Computed values

ordered Ge$_{0.5}$Si$_{0.5}$O$_2$ (No. 109), (110) slab, 6.5 Å film by GLLB-SC → calculated smallest direct gap 5.361 eV